{"compound": "zinc-blende InP", "space_group": "F-43m", "system": "Ti on In's site, net spin 0 μB at charge +1 and 1 μB at charge 0", "method": "HSE06", "total mass-weighted distortion ΔQ (+1/0) [amu^½ Å]": 1.50, "largest atom displacement on changing charge state, +1/0 [Å]": 0.07}
{"compound": "zinc-blende GaAs", "space_group": "#216", "system": "Ga–vacancy complex (Ga_As–v_As), spin magnetic moments of 0 and 1 μB in charge states +1 and 0, respectively, metastable in charge state 0", "method": "DD-r²SCAN", "total mass-weighted distortion ΔQ (+1/0) [amu^½ Å]": 6.82, "largest atom displacement on changing charge state, +1/0 [Å]": 0.56}